DFT results

crystal  symmetry  system  functional  remark  result
ordered Hf0.75Ti0.25S  Fmm2  -  PET-OMAD-S (machine-learned potential)  -  enthalpy of mixing ΔH_mix from the P-6m2 end members TiS and HfS 15.93 meV/atom
Y3Au2Ag3  P31m  neutral H interstitial, 24-atom cell, from the pure elements  MACE-MPA-0 (machine-learned potential)  -  E_form -0.28 eV
Mg2HfPd9 intermetallic  P4/mmm  Pd_Mg^{0} center, pure-element reservoirs, 48-atom supercell  DFT (PBEsol)  -  E_form 1.71 eV
lithium zinc nitride Li4ZnN2  R-3m  (11-20) face, 9.0 Å thin film  mBEEF  doubtful: it includes the strain energy of another functional's geometry  E_surf 0.84 J m-2
nickel disulfide  -  sheet  HISS+SOC  -  electron affinity (EA) 3.63 eV
Y3Pd2Zn  P4/mmm  -  DFT (PBEsol)  -  electronic DOS in a window of about ±0.4 eV centered on the Fermi energy 0.701 states/eV per atom
potassium silver antimonide K3Ag3Sb2  R-3m  -  r2SCAN meta-GGA  doubtful  directionally averaged hole effective mass (harmonic mean) 0.661 m_0
ScNbRuRh intermetallic  F-43m  -  vdW-DF-cx  -  electronic DOS in a window of about ±0.2 eV centered on the Fermi energy 0.831 states/eV per atom; mean Fermi velocity ⟨vF⟩ 3.147 10⁵ m/s
CaZn2Bi2  P-3m1  (11-20) surface, 9.1 Å film  HSE06 hybrid DFT  -  electron affinity (EA) 3.08 eV
GdCu intermetallic  -  (110) film, around 12 Å in thickness  DFT (PBEsol)  -  electronic DOS in a window of about ±0.2 eV centered on the Fermi energy 1.101 states/eV per atom; degree of spin polarisation around EF -12.75 %; maximum spin magnetic moment on a single atom 7.018 μ_B
Ir3Ge  I4/mcm  -  PET-OMat-S (machine-learned potential)  without LO-TO splitting  highest phonon wavenumber at q = 0 (without LO–TO splitting) 278 1/cm
barium yttrium zinc germanide BaYZn2Ge2  P6_3/mmc  -  r2SCAN meta-GGA  -  lattice parameter a 4.252 Å; length of lattice vector c 18.11 Å